DFT results

a-InGaZnO4 at a low density of 5.53 g/cm³, O atom (bonded to 2 In and 1 Ga; 3.38 Å from the defect) at an O vacancy holding one H (charge +1; as H on metal; the missing O was bonded to 3 In and 1 Zn; nearest metals In at 1.8 Å, In at 2.5 Å, In at 2.8 Å, In at 2.9 Å and Zn at 3.0 Å) by DFT (r2SCAN) (remark: not checked against measurements; a learned potential made the glass; without the cell's charged background, about 0.2 eV higher per unit of positive charge; with the core hole its sign may differ) → initial-state O 1s core-level shift (CLS) from the mean O binding energy in the defect-free film 0.60 eV, initial-state O 1s core-level binding energy shift relative to the same atom in the defect-free structure 0.62 eV